Simulation summary

- Ba2OBrF (P3m1): r2SCAN+rVV10 average atomic basin volume of barium from Bader analysis 26.7 Å^3, average atomic basin volume of oxygen from Bader analysis 21.2 Å^3, average atomic basin volume of bromine from Bader analysis 39.9 Å^3, average atomic basin volume of fluorine from Bader analysis 15.6 Å^3
- LaPd4Sb (Cmmm): DFT (r2SCAN) average atomic basin volume of lanthanum from Bader analysis 21.5 Å^3, average atomic basin volume of palladium from Bader analysis 18.7 Å^3, average atomic basin volume of antimony from Bader analysis 20.8 Å^3
- Ba2CaAuO6 (Fm-3m): DFT (r2SCAN) average atomic basin volume of barium from Bader analysis 23.1 Å^3, average atomic basin volume of calcium from Bader analysis 10.5 Å^3, average atomic basin volume of gold from Bader analysis 11.2 Å^3, average atomic basin volume of oxygen from Bader analysis 13.5 Å^3
- ScRuSbO6 (P42nm): DFT (r2SCAN) average atomic basin volume of scandium from Bader analysis 8.2 Å^3, average atomic basin volume of ruthenium from Bader analysis 10.9 Å^3, average atomic basin volume of antimony from Bader analysis 9.2 Å^3, average atomic basin volume of oxygen from Bader analysis 12.5 Å^3
- MgZnZrO4 (Imma): DFT (r2SCAN) average atomic basin volume of magnesium from Bader analysis 4.6 Å^3, average atomic basin volume of zinc from Bader analysis 11.2 Å^3, average atomic basin volume of zirconium from Bader analysis 9.8 Å^3, average atomic basin volume of oxygen from Bader analysis 14.1 Å^3
- CoSe5 (P2/m): DFT (r2SCAN) average atomic basin volume of cobalt from Bader analysis 10.5 Å^3, average atomic basin volume of selenium from Bader analysis 23.3 Å^3
- V5Mo4Pd (P4/mmm): DFT (r2SCAN) average atomic basin volume of vanadium from Bader analysis 10.7 Å^3, average atomic basin volume of molybdenum from Bader analysis 17.8 Å^3, average atomic basin volume of palladium from Bader analysis 19.0 Å^3
- SrNi(PO4)2 (C2/m): r2SCAN+U average atomic basin volume of strontium from Bader analysis 17.3 Å^3, average atomic basin volume of nickel from Bader analysis 6.5 Å^3, average atomic basin volume of phosphorus from Bader analysis 2.9 Å^3, average atomic basin volume of oxygen from Bader analysis 14.1 Å^3
- VNi2Pd6 (C2/m): DFT (r2SCAN) average atomic basin volume of vanadium from Bader analysis 9.7 Å^3, average atomic basin volume of nickel from Bader analysis 11.5 Å^3, average atomic basin volume of palladium from Bader analysis 15.3 Å^3
- YbPtAs (P63/mmc): DFT (r2SCAN) average atomic basin volume of ytterbium from Bader analysis 15.4 Å^3, average atomic basin volume of platinum from Bader analysis 24.5 Å^3, average atomic basin volume of arsenic from Bader analysis 21.4 Å^3
- cobalt pyrophosphate (P-1): r2SCAN+U average atomic basin volume of cobalt from Bader analysis 9.9 Å^3, average atomic basin volume of phosphorus from Bader analysis 2.7 Å^3, average atomic basin volume of oxygen from Bader analysis 13.4 Å^3
- Y3Mg3AuZn2 (P-62m): DFT (r2SCAN) average atomic basin volume of yttrium from Bader analysis 18.6 Å^3, average atomic basin volume of magnesium from Bader analysis 8.7 Å^3, average atomic basin volume of gold from Bader analysis 46.0 Å^3, average atomic basin volume of zinc from Bader analysis 38.2 Å^3